Computed values

monoclinic RbKAuP [P21/m, monoclinic], Pb replacing Au (Pb_Au), 1 out of 8 | LAK (remark: doubtful) | calculated widest gap near the Fermi level 0.523 eV
monoclinic Mg2MnO3 [C2/m, monoclinic], Li replacing Mg (Li_Mg), 1 out of 8 | HSE06 hybrid DFT (remark: doubtful) | calculated widest gap near the Fermi level 2.137 eV
tetragonal Ta10W8CoRu [I4/mmm, tetragonal] | SevenNet-l3i5 (machine-learned potential) | formation energy -0.16 eV per atom
Mg3Sc4Se8 [C2/m], Mn substituting for Mg (site 1 of 2), 1 in 6 | GGA-PBEsol | density of states within about 0.4 eV of the Fermi level 0.325 states/eV per atom | spin polarisation near the Fermi level -6.12 % | net spin moment of the cell 4.546 μB | largest spin moment on one atom 4.155 μB